First-principles data

crystal & symmetry & case & theory & remark & result \\
\hline
the reaction CHCHCHCC* + O* → CCHCHCC* + OH* on Mo(111) & - & - & harmonic transition-state theory on rev-vdW-DF2 & this method missed its lab check on barriers & log10 of the forward rate constant in s⁻¹ at 200 °C, per site at unit coverages 5.0; log10 of the forward rate constant in s⁻¹ at 300 °C, per site at unit coverages 6.4; log10 of the forward rate constant in s⁻¹ at 400 °C, per site at unit coverages 7.5; log10 of the reverse rate constant in s⁻¹ at 300 °C, per site at unit coverages 11.2 \\
(0001)-oriented LaF$_3$ surface & - & reaction La* + F* + H2(g) → LaH* + HF(g) at a top La atom (originally bonded to 9 F), periodic surface cell, 1.33 nm² in area & ωB97M-V//r2SCAN+rVV10 & not checked against measurements & energy of reaction for ligand uptake 2.25 eV \\
A15 Mo3Ge & Pm-3n & - & HSE & not checked against measurements & G/A (ballistic) across (001) 0.816 ×10¹⁵ S/m²; G/A (ballistic) across (110) 0.782 ×10¹⁵ S/m²; G/A (ballistic) across (111) 0.784 ×10¹⁵ S/m²; direction-averaged specific Sharvin conductance 0.794 ×10¹⁵ S/m² \\
4H-carborundum & P6$_3$mc, #186 & B–H complex (B$_\text{C}$–H$_\text{i}$), most stable configuration of each charge state & DD-r2SCAN & not checked against measurements & lowest eigenvalue of the elastic dipole tensor in charge state 0 (positive for lattice expansion) 5.7 eV; median of the three elastic dipole tensor eigenvalues for the defect with charge 0 (positive when the crystal tends to expand) 10.5 eV; maximum eigenvalue of the elastic dipole tensor P$_{ij}$ for q = 0 (positive = expansive) 11.5 eV \\
cubic PdP$_3$ (palladium triphosphide) & Im-3, #204 & r²SCAN geometry & HSE & - & G/A (ballistic) across (001) 0.291 ×10¹⁵ S/m²; G/A (ballistic) across (110) 0.290 ×10¹⁵ S/m²; G/A (ballistic) across (111) 0.292 ×10¹⁵ S/m² \\
eta-TiNi3 & P63/mmc & r2SCAN structure & HSE & - & ρ₀λ product along a (constant mean free path approximation) 50.0 ×10⁻¹⁶ Ω m²; ρλ along the c axis at constant λ 29.3 ×10⁻¹⁶ Ω m²; ρλ (constant λ, from direction-averaged σ) 40.5 ×10⁻¹⁶ Ω m² \\
self-trapped holes (a peroxide at charge +2) in amorphous In-Zn oxide (In:Zn = 2:1) & - & on atoms within a few Å of an O site at the top of the valence band, originally bonded to Zn at 1.88 Å, Zn at 1.90 Å, In at 2.05 Å, Fermi level at the conduction band minimum, against the perfect film & HSE & a learned potential made the glass; not checked against measurements, and a related check on crystals missed; a single hole may be bound too weakly; one site in one model; includes a lasting rearrangement of the glass; a lower form of another sort isn't counted & formation energy in charge state +1 1.56 eV \\
amorphous In-Ga-Zn-O (In:Ga:Zn = 5:1:6) & - & O atom (bonded to 2 In and 2 Zn; 2.89 Å from the defect) at interstitial H (charge -1; as a hydroxyl; nearest metals Zn at 2.4 Å, Zn at 2.5 Å, In at 2.7 Å, Zn at 2.9 Å and Zn at 3.3 Å) & r²SCAN & not checked against measurements; a learned potential made the glass; it may ionize in a larger cell; metals trap two of the electrons, and in HSE06 such forms are almost never as stable as charge +1; without the cell's charged background, about 0.2 eV higher per unit of positive charge; with the core hole its sign may differ & O 1s binding energy shift in the initial-state approximation, relative to the O mean in the pristine film 0.53 eV; initial-state contribution to the O 1s binding energy shift, referenced to the same atom with no defect present -0.16 eV \\
the transition state of the gas-phase reaction MoH2Cp2 + SiH3OH → MoH(OSiH3)Cp2 + H2 & - & singlet path; second reactant: a molecular model of a lone silanol, in its smallest model; surface modeled: silica & ωB97X-D3(BJ) & - & hydrogen–hydrogen separation in the developing bond 0.81 Å; Mayer bond order of the nascent H–H bond 0.74 \\
WHCp2 adsorbed on W(110) & - & - & rev-vdW-DF2 & - & net charge of the adsorbed species by Bader analysis -1.30 e; change in work function due to adsorption of one adsorbate per 1.78 nm² -0.99 eV; highest harmonic vibrational frequency of the adsorbate 3151 cm-1 \\
Si$_{36}$N$_{22}$C$_{28}$H$_{54}$ model of a-SiCN:H at 39 at% H & - & reaction Si-H + HCl → Si-Cl + H2 of one molecule with one Si-H bond, Si–H 1.49 Å, one bond taken as typical, target Si bearing 1 H, 2 N and 1 C, outgoing H linked to 1 Si & r2SCAN+rVV10 & this method missed its lab check on reaction energies; the glass is a bond-switching model & ΔG of reaction with the byproduct outgassed at 25 °C, 1 bar per gas -0.90 eV; ΔG of reaction with the byproduct outgassed at 400 °C, 1 bar per gas -0.80 eV; ΔG of reaction with the byproduct outgassed at 900 °C, 1 bar per gas -0.71 eV \\
amorphous In-Ga-Zn-O (In:Ga:Zn = 2:1:2) & - & O atom (bonded to 2 In, 1 Ga and 1 Zn at 1.87 to 2.24 Å), quenched sample no. 4, free of defects & r2SCAN with semicore states & such values missed their lab check; a learned potential made the glass & ¹⁷O quadrupolar coupling constant C_Q 2.67 MHz \\
CH$_3$CCH* → CH$_3$C* + CH* on Si-terminated Mo$_3$Si(110) & - & - & rev-vdW-DF2 & not checked against measurements & energy change of the surface reaction, each species adsorbed on its own 0.47 eV \\
amorphous SiO2 with 4.1 OH per nm² & - & reaction [C4H12NSi]* + Ru(acac)2(CO)2 → [C4H12NSi]Ru(acac)2(CO)* + CO (Ru(acac)2(CO)2 = bis(acetylacetonato)dicarbonylruthenium) at a full inhibitor layer of bis(dimethylamino)dimethylsilane (bound by SiMe2(NMe2)2 + H* → SiC4H12N* + C2H7N; 2.1 per nm²), 1.45 nm² cell & r2SCAN+rVV10 & one patch of a glass that a learned potential made; the slab has a lower form & d$_{TS}$(Ru–N), reacting atoms 2.18 Å; d$_{TS}$(Ru–C), reacting atoms 2.57 Å \\
dissociation of SiOC(CH$_3$)(CHC(CH$_3$)(O))* into acac* and Si* on Ru(10-15) & - & acac: acetylacetonate & harmonic transition-state theory on r2SCAN+rVV10//rev-vdW-DF2 & the same calculation in rev-vdW-DF2 missed its lab check on barriers & lg(k$_{fwd}$/s⁻¹) at 200 °C 6.3; lg(k$_{fwd}$/s⁻¹) at 300 °C 7.6; lg(k$_{fwd}$/s⁻¹) at 400 °C 8.5; log10 of the reverse rate constant in s⁻¹ at 300 °C, per site at unit coverages 4.7 \\
cubic Co (cobalt metal) & Fm-3m, #225 & migration of the C interstitial, FM order, CH$_4$/H$_2$ atmosphere with 1 bar of each gas, extrapolated from the dilute limit with compound formation suppressed & RPBE + harmonic transition-state theory & this method missed its lab check on diffusivities; beyond the dilute limit, so only a formal value & log10 permeability in atoms/(m·s) at 800 °C 13.0 \\
polar orthorhombic (Pca21) ZrO2 with Pb on 6.25% of the cation sites and compensating vacancies on 3.12% of the O sites & - & stress-free, one quasi-random Zr30Pb2O62 cell, single domain, axis 1 the long one and 3 along the polarization as counted from fluorite & GGA-PBEsol & not checked against measurements & e33 -1.38 C m⁻²; e31 -1.56 C m⁻²; e32 -1.95 C m⁻²; e15 -0.23 C m⁻²; e24 0.70 C m⁻² \\
amorphous HfO2 with 6.7 OH per nm² & - & reaction HfCp(NMe2)3 → HfCp(NMe2)3* (between the inhibitors; HfCp(NMe2)3 = (cyclopentadienyl)tris(dimethylamido)hafnium) at a full inhibitor layer of 1,3-dimethylimidazol-2-ylidene (bound by IMe + H* → C5H9N2*; 0.8 per nm²), 1.19 nm² cell, gas at 10 Pa & transition-state theory on rev-vdW-DF2//r2SCAN+rVV10 & not checked against measurements; from a constrained structure, not a true saddle; one patch of a glass that a learned potential made; the product can fall back, so it assumes a further step that takes 1 s; the top may be a constrained point on the way into the layer; with estimated vibrations & log10 of the net rate per site in s⁻¹ at 150 °C, ignoring competing reactions -2.8; log10 of the net rate per site in s⁻¹ at 250 °C, ignoring competing reactions -6.1; log10 of the net rate per site in s⁻¹ at 350 °C, ignoring competing reactions -8.4 \\
monoclinic zirconium(IV) oxide & - & vacancy–H complex (V$_\text{O}$–H$_\text{i}$), charge -2, spin 1/2, on the O site with 4 Zr at a mean 2.21 Å, about C1 symmetry, nucleus: Zr with 1 H at 2.07 Å and 6 O at 2.07 to 2.31 Å, 3.27 Å from the atom with the most spin & DD-PBE0 on HSE06 geometries & not checked against measurements & ⁹¹Zr nuclear quadrupole coupling constant (NQCC) 25.2 MHz \\
gas-phase reaction Sn(iPr-amd)2 → Sn(iPr-amd) + iPr-amd & - & iPr-amd: N,N'-diisopropylacetamidinato & a collision-limit estimate on PBE0-D3(BJ) & not checked against measurements & log₁₀ of the upper-bound high-pressure-limit rate coefficient in s⁻¹ at 200 °C -9.5; log₁₀ of the upper-bound high-pressure-limit rate coefficient in s⁻¹ at 300 °C -3.9; log₁₀ of the upper-bound high-pressure-limit rate coefficient in s⁻¹ at 400 °C 0.0 \\
otherwise H-terminated Si(110) & - & band of the bend of SiH bonded to three Si (2 modes per cell) at the reacting site before the step SbH3(g) → SbH2* + H* (at two bonded surface atoms (bare Si and bare Si)), computational cell 1.3 nm² in area & r2SCAN+rVV10 & not checked against measurements; this method's intensities are noisy on Si and Ge, and weak ones by twofold or more & infrared band strength per cell for out-of-plane polarisation 1.5 km/mol \\
polar o-ZrO$_2$ with 12.5% of the cations replaced by Ce & - & σ = 0, one Zr$_{28}$Ce$_4$O$_{64}$ SQS supercell, coherent polarization reversal with polar/spacer layer exchange & r²SCAN & not checked against measurements & switching barrier E$_b$ 24.6 meV per formula unit; energy difference between the reversed and initial states at fixed dopant positions 5.0 meV per formula unit; P$_s$ = ΔP/2 along the c axis 45.5 μC/cm² \\
bare Cu(111) & - & reaction FC6H4NH2 → C6H5FN* + H* (by C-H scission), 0.88 nm² cell & rev-vdW-DF2//r2SCAN+rVV10 & r2SCAN+rVV10 missed its lab check on barriers & barrier height measured from the adsorbed state 1.48 eV; transition-state energy relative to the separated reactants 0.60 eV \\
amorphous gallium-zinc oxide (1:2 Ga:Zn) & - & Zn atom (bonded to 4 O at 1.89 to 2.09 Å), quenched sample no. 2, free of defects & LAK on r2SCAN geometries & such values missed their lab check; a learned potential made the glass & C_Q(⁶⁷Zn) -26.0 MHz \\